compound, system, method, remark, 0/-1 CTL referenced to the 4H-SiC VBM [eV]
C on Si's site with added H near the interface of SiO2 on 4H-SiC(11-20), 2.3 Å into the 4H-SiC from interface 1, HISS, one site in one model; the same calculation in HSE06 missed its lab check, 3.16